{"compound": "Rb2SiBr6", "space_group": "Fm-3m", "method": "r2SCAN+rVV10", "enthalpy of formation [eV/atom]": -1.35}
{"compound": "Li-Ca-Au compound Li2CaAu4", "space_group": "I4/mmm", "method": "r2SCAN", "enthalpy of formation [eV/atom]": -0.63}
{"compound": "WMoNi2P4", "space_group": "P-6m2", "method": "r2SCAN", "enthalpy of formation [eV/atom]": -0.57}
{"compound": "indium iridium oxide In6IrO12", "space_group": "R-3", "method": "r2SCAN", "enthalpy of formation [eV/atom]": -1.59}
{"compound": "SrPbVI6", "space_group": "R3", "method": "PBE", "enthalpy of formation [eV/atom]": -0.94}
{"compound": "gadolinium rhodium silicide GdRhSi", "space_group": "Pnma", "method": "r2SCAN", "enthalpy of formation [eV/atom]": -1.03}
{"compound": "sodium indium niobium oxide Na2InNbO2", "space_group": "P-6m2", "method": "r2SCAN", "enthalpy of formation [eV/atom]": -1.58}
{"compound": "chromium vanadium molybdenum oxide CrVMo2O6", "space_group": "R3", "method": "r2SCAN+U+rVV10", "enthalpy of formation [eV/atom]": -2.19}
{"compound": "ZnAcNS", "space_group": "P63mc", "method": "r2SCAN+rVV10", "enthalpy of formation [eV/atom]": -1.34}
{"compound": "Ca5SiSb2", "space_group": "P-3m1", "method": "r2SCAN+rVV10", "enthalpy of formation [eV/atom]": -0.78}
{"compound": "lithium beryllium fluoride Li3Be2F7", "space_group": "R-3", "method": "r2SCAN", "enthalpy of formation [eV/atom]": -3.31}
{"compound": "mercury fluoride Hg3F2", "space_group": "Pa-3", "method": "r2SCAN+D4", "enthalpy of formation [eV/atom]": -0.94}
{"compound": "double perovskite YbNaCs2Cl6", "method": "r2SCAN", "enthalpy of formation [eV/atom]": -2.36}
{"compound": "Pu-Pt-Pb compound PuPtPb", "space_group": "F-43m", "method": "r2SCAN", "enthalpy of formation [eV/atom]": -0.73}
{"compound": "RuK2SbO6", "space_group": "R-3", "method": "r2SCAN", "enthalpy of formation [eV/atom]": -1.59}
{"compound": "argentous oxide", "space_group": "Pmmm", "method": "PBE", "enthalpy of formation [eV/atom]": 0.01, "measured": "Ag2O (Pn-3m): formation enthalpy = -30.6 kJ/mol (298 K)"}
{"compound": "barium ruthenium oxide BaRu2O6", "space_group": "P-31m", "method": "r2SCAN", "enthalpy of formation [eV/atom]": -1.67}
{"compound": "lithium barium strontium nitride Li2BaSrN2", "space_group": "P-4m2", "method": "r2SCAN", "enthalpy of formation [eV/atom]": -0.55}
{"compound": "potassium hexafluoroaurate", "space_group": "R-3", "method": "r2SCAN", "enthalpy of formation [eV/atom]": -1.70}
{"compound": "Np2Ru2Sn", "space_group": "P4/mbm", "method": "PBE", "enthalpy of formation [eV/atom]": -0.12}
{"compound": "lead nickel fluoride PbNi2F6", "space_group": "Fm-3m", "method": "r2SCAN+U", "enthalpy of formation [eV/atom]": -2.34}
{"compound": "nickel indium fluoride NiInF6", "space_group": "P2/c", "method": "r2SCAN+U", "enthalpy of formation [eV/atom]": -2.29}
{"compound": "CeW2B6", "space_group": "Immm", "method": "PBE", "enthalpy of formation [eV/atom]": -0.51}
{"compound": "K-Pt-Au compound K4PtAu2", "space_group": "R-3m", "method": "HSE06", "enthalpy of formation [eV/atom]": -0.09}
{"compound": "potassium tin selenide K2SnSe3", "space_group": "C2/m", "method": "r2SCAN", "enthalpy of formation [eV/atom]": -1.04}
{"compound": "ordered W0.5Mo0.5O3", "space_group": "P3", "method": "r2SCAN", "enthalpy of formation [eV/atom]": -2.18}
{"compound": "Sc-Re-Ir compound Sc2ReIr", "space_group": "Fm-3m", "method": "r2SCAN", "enthalpy of formation [eV/atom]": -0.41}
{"compound": "K-Li-Bi compound KLi2Bi", "space_group": "Pmmn", "method": "r2SCAN+rVV10", "enthalpy of formation [eV/atom]": -0.60}
{"compound": "zirconium aluminum carbide Zr2Al3C4", "space_group": "P63/mmc", "method": "r2SCAN", "enthalpy of formation [eV/atom]": -0.61}
{"compound": "magnesium iridium oxide MgIrO4", "space_group": "I41md", "method": "r2SCAN", "enthalpy of formation [eV/atom]": -1.46}
{"compound": "iron aluminum oxide Fe3AlO6", "space_group": "Pc", "method": "r2SCAN", "enthalpy of formation [eV/atom]": -2.05}
{"compound": "scandium cobalt carbide Sc3CoC4", "space_group": "Immm", "method": "r2SCAN", "enthalpy of formation [eV/atom]": -0.54}